DFT results

Task: estimate the detailed balance with unit sticking on RPBE//rev-vdW-DF2 result for CH$_{3}$CCH* on Al/Cu-terminated θ-CuAl$_{2}$(101) (remark: the same calculation in rev-vdW-DF2 missed its lab check on binding energies).
Answer: log10 of the desorption rate constant in s⁻¹ at 200 °C 5.0, log10 of the desorption rate constant in s⁻¹ at 300 °C 7.2 and log10 of the desorption rate constant in s⁻¹ at 400 °C 8.6

Task: estimate the HSE06 on r2SCAN geometries result for a Ga atom (neighbours O at 1.82, 1.91 and 1.92 Å; H at 1.61 Å; nearest metal Ga at 2.87 Å; 1.62 Å from the defect) at an O vacancy holding one H (charge +1; as H on metal; the missing O was bonded to 2 Ga and 1 Zn; nearest metals Ga at 1.7 Å, Ga at 1.7 Å, Zn at 2.6 Å, Ga at 3.5 Å and Zn at 3.5 Å) in amorphous phase of In-Ga-Zn-O with 2:3:1 cation stoichiometry (remark: such values missed their lab check; a learned potential made the glass; includes a lasting rearrangement of the glass).
Answer: ⁷¹Ga quadrupolar coupling constant C_Q -16.8 MHz and quadrupole asymmetry parameter η 0.83

Task: estimate the r2SCAN with a full core hole result for an O atom (neighbours Ga at 1.85 Å (which has 4 O), Zn at 1.99 Å (4 O), Zn at 2.00 Å (4 O), In at 2.44 Å (5 O); 1.94 Å from the defect) at an O vacancy (charge +2; the missing O was bonded to 1 In and 2 Zn; nearest metals Zn at 2.0 Å, In at 2.2 Å, Zn at 2.4 Å, Ga at 2.7 Å and Ga at 2.7 Å) in InGaZnO$_{4}$ with an amorphous structure (1 eV broadening applied, energy calibrant: measured ZnO peak) (remark: such values missed their lab check; a learned potential made the glass).
Answer: oxygen K-edge photoabsorption onset (defined by σ reaching 0.25 Mb) 532.22 eV, centroid energy of the O K-edge absorption spectrum between 528 and 548 eV 538.43 eV, O K-edge XANES peak energy (peak 1 of 2) 535.0 eV and position of the 2nd of 2 oxygen K-edge absorption peaks 541.0 eV

Q: What does DFT-HSE06 give for Rh at the Ti position (Rh$_\text{Ti}$) in rutile titanium(IV) oxide (charge 0, spin 1/2, about C2h symmetry, nucleus: Ti with 6 O at 1.92 to 1.99 Å, 3.58 Å from the atom with the most spin, mean of 4 alike) (remark: hardly checked against measurements for such a metal)?
A: The ⁴⁷Ti principal hyperfine coupling constant (smallest in magnitude) is 0.56 MHz, the intermediate-magnitude principal value of the ⁴⁷Ti hyperfine tensor is 0.68 MHz, the largest-magnitude principal value of the ⁴⁷Ti hyperfine tensor is 0.73 MHz and the a$_{iso}$^core(⁴⁷Ti) is -0.04 MHz.